We ran rev-vdW-DF2 on Ge4SSe3 (space group Pm) and found that its formation enthalpy is -0.28 eV atom⁻¹.
We ran PET-OMat-S (machine-learned potential) on AsBa₃Ir₃NiRu₂Sb₅ (space group P1) and found that its formation enthalpy is -0.48 eV atom⁻¹.
We ran SCAN on ordered Cs₀.₂₅Li₀.₇₅TaS₃ (space group Im3̄) (remark: doubtful: it includes the strain energy of another functional's geometry) and found that its formation enthalpy is -1.11 eV atom⁻¹.
When Al₅As₄N (space group Cm) is calculated with r2SCAN+D4 (remark: doubtful: it includes the strain energy of another functional's geometry), the formation enthalpy is -0.65 eV atom⁻¹.
We ran HSE06 on AlCoCuTa (space group P4mm) (remark: doubtful: it includes the strain energy of another functional's geometry) and found that its formation enthalpy is -0.12 eV atom⁻¹.
We ran r2SCAN+D3(BJ) on Pd₂Sc₃Zn₃ (space group P6̄2m) and found that its formation enthalpy is -0.61 eV atom⁻¹.
When Ag₂Au₇ (space group P3̄1m) is calculated with r2SCAN+D4+SOC (remark: doubtful: it includes the strain energy of another functional's geometry), the formation enthalpy is -0.04 eV atom⁻¹.
When AlC₃Hf₂Ta₂ (space group P6₃/mmc) is calculated with LDA, the formation enthalpy is -0.82 eV atom⁻¹.
We ran r2SCAN+SOC on La₂Sr (space group P3̄m1) (remark: doubtful: it includes the strain energy of another functional's geometry) and found that its formation enthalpy is 0.09 eV atom⁻¹.
We ran SevenNet-l3i5 (machine-learned potential) on CuMg₂Sc₃ (space group P4/mmm) and found that its formation enthalpy is -0.13 eV atom⁻¹.
We ran r2SCAN+rVV10 on TiRh3In2 (space group Cmmm) (remark: doubtful: it includes the strain energy of another functional's geometry) and found that its formation enthalpy is -0.68 eV atom⁻¹.
We ran BEEF-vdW on Ir₄VW₃ (space group Imm2) and found that its formation enthalpy is -0.23 eV atom⁻¹.
We ran MACE-MPA-0 (machine-learned potential) on ordered Sn₀.₂₅Ge₀.₇₅ (space group Cmcm) and found that its formation enthalpy is 0.04 eV atom⁻¹.
We ran MS-PBEl on BaSrZn4AlSn3 (space group I212121) (remark: doubtful: it includes the strain energy of another functional's geometry) and found that its formation enthalpy is -0.38 eV atom⁻¹.
We ran optB86b-vdW on AgInSrZn₂ (space group Imm2) (remark: doubtful: it includes the strain energy of another functional's geometry) and found that its formation enthalpy is -0.25 eV atom⁻¹.
When Os₃Pd₄ (space group C2/m) is calculated with PBEsol, the formation enthalpy is 0.18 eV atom⁻¹.
We ran r2SCAN+D3(BJ) on Cu₂SSe₃V (space group Cm) and found that its formation enthalpy is -0.49 eV atom⁻¹.
When In4AlPSb4 (space group Imm2) is calculated with r2SCAN+SOC (remark: doubtful: it includes the strain energy of another functional's geometry), the formation enthalpy is -0.26 eV atom⁻¹.
We ran PET-OMat-S (machine-learned potential) on Ta3NbP4 (space group Imm2) and found that its formation enthalpy is -0.94 eV atom⁻¹.
When Al₃BN₂P₂ (space group P3m1) is calculated with r2SCAN+D3(BJ)-ATM, the formation enthalpy is -0.80 eV atom⁻¹.
When La6AuAg2 (space group P-3m1) is calculated with LDA (remark: doubtful: it includes the strain energy of another functional's geometry), the formation enthalpy is -0.21 eV atom⁻¹.
When AlO₃Si (space group P3̄1m) is calculated with SevenNet-l3i5 (machine-learned potential), the formation enthalpy is -2.64 eV atom⁻¹.
When CoNi₃Pt₃ (space group Imm2) is calculated with r2SCAN, the formation enthalpy is -0.08 eV atom⁻¹.
We ran LDA on Se₃Sn₂Te₃Ti (space group P1) (remark: doubtful: it includes the strain energy of another functional's geometry) and found that its formation enthalpy is -0.39 eV atom⁻¹.